Calculated properties

With DFT-PBEsol, we obtain for orthorhombic HfTaTiN3 (space group Imm2) a density of 11.92 g/cm^3, a mean distance to the closest neighbouring atom of 2.158 Å, an a-axis lattice constant of 3.084 Å, a unit-cell parameter b of 4.361 Å, a c of 9.309 Å and a ⟨dNN⟩ (Ti site, 6-fold coordination) of 2.174 Å.

With DFT-HSE06, we obtain for rhombohedral Li2MnV3O8 (space group R3m) a magnetization M of 0.57 μ_B/atom.